DFT results

crystal & system & functional & remark & result \\
\hline
bare tungsten(110) & reaction Hf(NMe2)4 → Hf(NMe2)3* + NMe2* (Hf(NMe2)4 = tetrakis(dimethylamido)hafnium) at a full inhibitor layer of 1-hexyne (bound by BuCCH → C6H9* + ½ H2; 5.4 per nm²), less one molecule per cell,, 1.48 nm² cell, gas at 10 Pa & transition-state theory on rev-vdW-DF2//r2SCAN+rVV10 & not checked against measurements; from a constrained structure, not a true saddle; with estimated vibrations & log10 of the rate constant of the reaction from the adsorbed state in s⁻¹ (250 °C) -36.8 \\
a-SiO2 with a surface OH coverage of 4.1 per nm² & reaction [C2H3O2]* + Hf(NEtMe)4 → NEtMe* + [C2H3O2]Hf(NEtMe)3 (Hf(NEtMe)4 = tetrakis(ethylmethylamido)hafnium) at a full inhibitor layer of acetic acid (bound by AcOH + OH* → C2H3O2* + H2O; 3.4 per nm²), less one molecule per cell,, 1.45 nm² cell, gas at 10 Pa & transition-state theory on rev-vdW-DF2//r2SCAN+rVV10 & not checked against measurements; from a constrained structure, not a true saddle; one patch of a glass that a learned potential made; the slab has a lower form; with estimated vibrations & log10 of the rate constant of the reaction from the adsorbed state in s⁻¹ (250 °C) 6.2 \\
bare TiN(100) surface & reaction SiMe2(nBu)(NMe2) → SiMe2(nBu)* + NMe2* (SiMe2(nBu)(NMe2) = butyl(dimethylamino)dimethylsilane), 1.16 nm² cell, gas at 10 Pa & transition-state theory on rev-vdW-DF2//r2SCAN+rVV10 & this method missed its lab check on sticking probabilities; crowded by its periodic images; with estimated vibrations & log10 of the rate constant of the reaction from the adsorbed state in s⁻¹ (250 °C) 0.6 \\
OH-covered Cu2O(100) (5.6 bridging OH per nm²), a model for native Cu oxide & reaction O-[C4H12NSi]* + HfCl4 → O-HfCl3* + [C4H12NSi]Cl at a full inhibitor layer of bis(dimethylamino)dimethylsilane (bound by SiMe2(NMe2)2 + H* → SiC4H12N* + C2H7N; 1.4 per nm²), 1.43 nm² cell, gas at 10 Pa & transition-state theory on HSE06-D3(BJ)//r2SCAN+rVV10 & not checked against measurements; with estimated vibrations & log10 of the rate constant of the reaction from the adsorbed state in s⁻¹ (250 °C) -9.2 \\
bare copper(111) & reaction MeSH → CH3S* + H* (by C-H scission; MeSH = methanethiol), 0.88 nm² cell, gas at 10 Pa & transition-state theory on optB88-vdW//r2SCAN+rVV10 & r2SCAN+rVV10 missed its lab check on sticking probabilities; with estimated vibrations & log10 of the rate constant of the reaction from the adsorbed state in s⁻¹ (250 °C) -1.2 \\
amorphous Si3N4 (4.3 NH2 and 4.3 NH per nm²) with MoOF4 chemisorbed at a surface N-H site as N-MoOF3* after loss of HF & reaction MoOF3* + H2 → MoHF3(OH)*, 1.16 nm² cell, gas at 10 Pa & transition-state theory on rev-vdW-DF2//r2SCAN+rVV10 & not checked against measurements; its edge-sharing tetrahedra may be unusually reactive; one patch of a glass that a learned potential made; the slab has a lower form; with estimated vibrations & log10 of the rate constant of the reaction from the adsorbed state in s⁻¹ (250 °C) -9.6 \\
Si(100)-(2×1), with one H on each dimer atom & reaction RuCpEt(CO)2 → Ru(C5H5)Et(CO)* + CO (RuCpEt(CO)2 = dicarbonyl(cyclopentadienyl)(ethyl)ruthenium), 1.18 nm² cell, gas at 10 Pa & transition-state theory on ωB97M-V//r2SCAN+rVV10 & r2SCAN+rVV10 missed its lab check on sticking probabilities; a lower path may exist; with estimated vibrations & log10 of the rate constant of the reaction from the adsorbed state in s⁻¹ (250 °C) -10.6 \\
a-Al2O3 with a surface OH coverage of 7.2 per nm² & reaction O-[C3H9Si]* + AlMe3 → O-AlMe2* + [C3H9Si]Me (AlMe3 = trimethylaluminium) at a full inhibitor layer of (dimethylamino)trimethylsilane (bound by SiMe3(NMe2) + H* → SiC3H9* + C2H7N; 2.7 per nm²), 1.11 nm² cell, gas at 10 Pa & transition-state theory on optB88-vdW//r2SCAN+rVV10 & not checked against measurements; one patch of a glass that a learned potential made; the slab has a lower form; with estimated vibrations & log10 of the rate constant of the reaction from the adsorbed state in s⁻¹ (250 °C) -0.6 \\
a-HfO2 with a surface OH coverage of 6.7 per nm² & reaction [C5H7O2]* + Hf(NEtMe)4 → NEtMe* + [C5H7O2]Hf(NEtMe)3* (Hf(NEtMe)4 = tetrakis(ethylmethylamido)hafnium) at a full inhibitor layer of acetylacetone (enol) (bound by Hacac + OH* → C5H7O2* + H2O; 3.3 per nm²), 1.19 nm² cell, gas at 10 Pa & transition-state theory on optB88-vdW//r2SCAN+rVV10 & not checked against measurements; a higher saddle may lie on the way; an unconfirmed saddle; crowded by its periodic images; one patch of a glass that a learned potential made; with estimated vibrations & log10 of the rate constant of the reaction from the adsorbed state in s⁻¹ (250 °C) -14.0 \\
bare ruthenium(0001) & reaction Ru(dmbd)(CO)3 → C9H9O3Ru* + H* (by C-H scission; Ru(dmbd)(CO)3 = tricarbonyl(2,3-dimethylbutadiene)ruthenium), 1.01 nm² cell, gas at 10 Pa & transition-state theory on rev-vdW-DF2//r2SCAN+rVV10 & this method missed its lab check on sticking probabilities; with estimated vibrations & log10 of the rate constant of the reaction from the adsorbed state in s⁻¹ (250 °C) 10.9 \\
bare molybdenum(110) & reaction MoO2Cl2 → MoO2Cl2* (between the inhibitors) at a full inhibitor layer of C6H6 (bound by C6H6 → C6H5* + ½ H2; 2.6 per nm²), 1.54 nm² cell, gas at 10 Pa & transition-state theory on optB88-vdW//r2SCAN+rVV10 & not checked against measurements; from a constrained structure, not a true saddle; the inhibitors move aside, over an unknown barrier; the top may be a constrained point on the way into the layer; with estimated vibrations & log10 of the rate constant of the reaction from the adsorbed state in s⁻¹ (400 °C) 9.1 \\
a-Ta2O5 with a surface OH coverage of 4.7 per nm² & reaction O-H* + MoO2Cl2 → O-MoO2Cl* + HCl at a full inhibitor layer of ethanol (bound by EtOH + OH* → C2H5O* + H2O; 4.7 per nm²), less one molecule per cell,, 1.27 nm² cell, gas at 10 Pa & transition-state theory on rev-vdW-DF2//r2SCAN+rVV10 & not checked against measurements; from a constrained structure, not a true saddle; one patch of a glass that a learned potential made; the products lie above the transition state; the slab has a lower form; with estimated vibrations & log10 of the rate constant of the reaction from the adsorbed state in s⁻¹ (400 °C) 10.0 \\